Computed values

When the reaction O-H* + O-InEt2* → (O)2InEt* + C2H6 (later ligand exchange; following O-H* + InEt3 → O-InEt2* + C2H6; the grafted In is bonded to one O and one OH of the surface) on amorphous SiO2 with 4.1 OH per nm² (1.45 nm² cell) is calculated with transition-state theory on HSE06-D3(BJ)//r²SCAN+rVV10 with a CCSD(T) cluster correction (remark: r2SCAN+rVV10 missed its lab check on barriers; one patch of a glass that a learned potential made), the decadic logarithm of the unimolecular rate constant in s⁻¹ for barrier crossing at 100 °C is -4.5, the decadic logarithm of the unimolecular rate constant in s⁻¹ for barrier crossing at 200 °C is -0.7, the decadic logarithm of the unimolecular rate constant in s⁻¹ for barrier crossing at 300 °C is 1.7 and the decadic logarithm of the unimolecular rate constant in s⁻¹ for barrier crossing at 400 °C is 3.4.